r2SCAN gives LaGe3 [P63/mmc] a field gradient Vzz (La) of 6.64 ×10²¹ V/m², a field gradient's asymmetry (La) of 0.00, a quadrupole coupling size (La) of 33.1 MHz, a highest NQR line (La) of 7.08 MHz, a field gradient Vzz (Ge) of -6.77 ×10²¹ V/m² and a field gradient's asymmetry (Ge) of 0.98. r²SCAN+rVV10 predicts that ScBr3 (scandium tribromide) [C2/m] has an electron mass within layers of 1.7 m_e, an electron density of states mass of 2.2 m_e, an effective density of conduction states at 300 K of 8.2e+19 per cm³, a distance to the next conduction band of 0.03 eV, a hole mass of 1.6 m_e and a hole mass within layers of 2.7 m_e.